Calculated properties

## Mg3Cd3S4Se2 (space group P3m1), -3% biaxial strain in the (0001) plane
GLLB-SC results
hole effective mass (harmonic mean over directions): 0.531 m_e

## CsPH (space group P1)
AM05 results
hole effective mass (harmonic mean over directions): 3.100 m_e

## SrCu₂SiS₄ (space group P4̄2c), P = 1.5 GPa
r2SCAN meta-GGA results
hole effective mass (harmonic mean over directions): 1.499 m_e

## MgCd₃Se₃Te (space group P3m1)
GGA-PBEsol results
remark: doubtful: the gap is so narrow that the bands may be inverted
hole effective mass (harmonic mean over directions): 0.199 m_e

## C₁₁H₁₅CuCl₂N₂O₂ (space group P1)
mTASK results
remark: doubtful
hole effective mass (harmonic mean over directions): 3.958 m_e

## RbLiMoO₄ (rubidium lithium molybdate) (space group P31c), ε_biax = +0.5% in the (0001) plane
r2SCAN meta-GGA results
remark: doubtful
hole effective mass (harmonic mean over directions): 3.738 m_e

## Rb₂TeSeS₄ (space group P1)
HSE06 hybrid DFT results
remark: doubtful
hole effective mass (harmonic mean over directions): 1.644 m_e

## InSiO₃ (space group P3̄1m), uniaxial [11̄00] strain of -2%
DFT-LDA results
hole effective mass (harmonic mean over directions): 0.992 m_e

## Hf₃ZrO₈ (space group Cmmm)
HSE06 hybrid DFT results
remark: doubtful
hole effective mass (harmonic mean over directions): 0.754 m_e

## Cd₂Zn₅S₇ (space group R3m)
GGA-PBEsol results
hole effective mass (harmonic mean over directions): 0.438 m_e

## AsCl₃ (arsenic(III) chloride) (space group P2₁/c), P = 8 GPa
TM results
remark: doubtful
hole effective mass (harmonic mean over directions): 2.797 m_e

## C₄H₁₂P₁₀S₈ (space group P1̄), P = 2 GPa
r²SCAN+D3(BJ) results
hole effective mass (harmonic mean over directions): 0.684 m_e

## Ba₅N₂SeS (space group Cm)
HSE06 hybrid DFT results
remark: doubtful: two programs disagree under PBEsol
hole effective mass (harmonic mean over directions): 1.589 m_e

## C₁₆H₁₁ClO (space group P1), uniaxial [010] strain of +2.25%
r²SCAN+rVV10 results
hole effective mass (harmonic mean over directions): 2.804 m_e
strain energy per atom: 0.119 meV/atom
stress along the uniaxial loading direction (positive for tension): 0.187 GPa

## LaYSi₂O₇ (space group C2/c), C2-ordered, unlike-pair fraction 33%
r2SCAN meta-GGA results
remark: doubtful
hole effective mass (harmonic mean over directions): 2.109 m_e

## C₂H₉N₄O₄Sb (space group Cc)
r²SCAN+rVV10 results
hole effective mass (harmonic mean over directions): 2.654 m_e